crystal	symmetry	case	functional	remark	result
Y3ScCu4	Im-3m	-1.5% biaxial strain in the (001) plane	PET-MAD-S 1.6 (machine-learned potential)	-	strain energy per atom 3.590 meV/atom; avg. in-plane stress (+ = tension) -1.972 GPa
TaTe$_4$	P4/mcc, no. 124	under biaxial strain of -3.6% in the (001) plane, other dimensions fixed	PBE	doubtful	strain energy per atom 26.04 meV/atom
SiGe11	P3m1	-1.5% uniaxial strain along [11-20]	Tersoff (force field)	-	strain energy per atom 2.270 meV/atom; uniaxial stress (+ tensile, − compressive) -2.151 GPa
Ge$_3$Si	P3m1, no. 156	biaxial ε$_∥$ = -2.25%, (0001) plane	GFN1-xTB (tight binding)	-	strain energy per atom 12.43 meV/atom; avg. in-plane stress (+ = tension) -3.808 GPa
CaCdS$_2$O$_8$	Amm2, no. 38	uniaxially strained by +1.2% along [100]	PBEsol	-	strain energy per atom 0.611 meV/atom; uniaxial stress (+ tensile, − compressive) 1.630 GPa
MoSTe	-	atomically thin sheet, +2% uniaxial strain along the shortest lattice vector	Stillinger-Weber (force field)	-	strain energy per atom 2.987 meV/atom; uniaxial stress (tension positive) 1.439 N/m
Ga3AlAs2Sb2	R3m	+2.25% biaxial strain in the (0001) plane	PBE	-	strain energy per atom 9.042 meV/atom; avg. in-plane stress (+ = tension) 2.363 GPa
ZnGeN$_2$	P3m1, no. 156	biaxial ε$_∥$ = +0.75%, (0001) plane	PBEsol	-	strain energy per atom 1.343 meV/atom; avg. in-plane stress (+ = tension) 2.579 GPa
Hf$_3$ZrCN$_3$	Pm, no. 6	uniaxial strain ∥ [100]: +2.4%, transverse dimensions constant	PET-OMAD-S (machine-learned potential)	-	strain energy per atom 9.535 meV/atom; uniaxial stress (+ tensile, − compressive) 10.91 GPa
SiC$_7$	P-43m, no. 215	biaxial ε$_∥$ = +1.6%, (001) plane	GFN1-xTB (tight binding)	-	strain energy per atom 8.038 meV/atom; avg. in-plane stress (+ = tension) 11.37 GPa
GaAsP$_2$	-	atomically thin sheet, +1.5% uniaxial strain along the shortest lattice vector	WC	-	strain energy per atom 1.562 meV/atom; uniaxial stress (tension positive) 1.059 N/m
CoPd	R-3m, no. 166	uniaxially strained by +2.25% along [0001]	PET-OMat-S (machine-learned potential)	-	strain energy per atom 5.383 meV/atom; uniaxial stress (+ tensile, − compressive) 5.656 GPa
Ta$_2$NbVO$_{10}$	Pm, no. 6	uniaxially strained by +2% along [100]	r2SCAN	-	strain energy per atom 3.082 meV/atom; uniaxial stress (+ tensile, − compressive) 3.742 GPa
NbRuRhCo	Pmmm, no. 47	under biaxial strain of +4.5% in the (001) plane, other dimensions fixed	PET-OMat-S (machine-learned potential)	-	strain energy per atom 85.69 meV/atom; avg. in-plane stress (+ = tension) 20.17 GPa
Ga3AlSb4	R3m	+1% uniaxial strain along [0001]	PET-OMat-S (machine-learned potential)	-	strain energy per atom 0.813 meV/atom; uniaxial stress (+ tensile, − compressive) 0.871 GPa
WMoO6	P4/nmm	-3% biaxial strain in the (001) plane	PBEsol	-	strain energy per atom 32.23 meV/atom; avg. in-plane stress (+ = tension) -11.47 GPa
Rb2GeS3	C2/m	+4.5% biaxial strain in the (001) plane, other dimensions held	PBEsol	-	strain energy per atom 10.41 meV/atom; avg. in-plane stress (+ = tension) 1.307 GPa
WMoSe$_4$	-	atomically thin sheet, +1.6% in-plane biaxial strain	PET-OMat-S (machine-learned potential)	-	strain energy per atom 6.395 meV/atom; mean in-plane 2D stress (positive = tensile) 1.962 N/m
Sn$_2$S$_3$Se	Imm2, no. 44	biaxial ε$_∥$ = -0.75%, (001) plane	r2SCAN	-	strain energy per atom 0.713 meV/atom; avg. in-plane stress (+ = tension) -0.575 GPa
SnSi$_3$O$_8$	C2/m, no. 12	uniaxial strain ∥ [010]: +2%, transverse dimensions constant	LDA	doubtful: it includes the strain energy of another functional's geometry	strain energy per atom 17.91 meV/atom
Sc$_5$In$_2$N$_7$	I4/mmm, no. 139	biaxial ε$_∥$ = -0.75%, (001) plane	PBEsol	-	strain energy per atom 1.854 meV/atom; avg. in-plane stress (+ = tension) -3.248 GPa
Cu3AsS4	Pmn21	+0.5% biaxial strain in the (001) plane	PBE	-	strain energy per atom 0.352 meV/atom; avg. in-plane stress (+ = tension) 0.724 GPa
beta-Ta	P4$_2$/mnm, no. 136	uniaxially strained by -3% along [001]	SevenNet-l3i5 (machine-learned potential)	-	strain energy per atom 6.038 meV/atom; uniaxial stress (+ tensile, − compressive) -3.526 GPa
MgCd3Zn4O8	P3m1	+2.25% biaxial strain in the (0001) plane, other dimensions held	CHGNet 0.3.0 (machine-learned potential)	-	strain energy per atom 9.547 meV/atom; avg. in-plane stress (+ = tension) 4.542 GPa
CaAgCoAs$_2$	I-4m2, no. 119	biaxial ε$_∥$ = -1%, (001) plane	SevenNet-l3i5 (machine-learned potential)	-	strain energy per atom 0.931 meV/atom; avg. in-plane stress (+ = tension) -0.794 GPa
WMoS$_4$	P-6m2, no. 187	biaxial ε$_∥$ = -1%, (0001) plane	rev-vdW-DF2	-	strain energy per atom 3.232 meV/atom; avg. in-plane stress (+ = tension) -2.938 GPa
Pd6GeSi2	P-62m	+2% biaxial strain in the (0001) plane	PBEsol	doubtful	strain energy per atom 3.684 meV/atom
CuAu-ordered Ga$_2$AsSb	-	uniaxial strain ∥ [001]: +4.5%, transverse dimensions constant	PBE+D3(BJ)	-	strain energy per atom 14.47 meV/atom; uniaxial stress (+ tensile, − compressive) 3.869 GPa
Mg2ZnHgSTe3	Pmm2	-1% biaxial strain in the (001) plane	MACE-MPA-0 (machine-learned potential)	-	strain energy per atom 0.836 meV/atom; avg. in-plane stress (+ = tension) -0.434 GPa
SnSi11	C222	+1.5% biaxial strain in the (001) plane	r2SCAN	doubtful	strain energy per atom 4.709 meV/atom
Co2GeSi	P21	+1.5% shear strain between [010] and [001]	LDA	-	strain energy per atom 0.883 meV/atom; σ$_{shear}$ 1.732 GPa
Hf$_3$TiO$_8$	P2/m, no. 10	biaxial ε$_∥$ = +0.5%, (100) plane	MACE-MPA-0 (machine-learned potential)	-	strain energy per atom 0.556 meV/atom; avg. in-plane stress (+ = tension) 1.463 GPa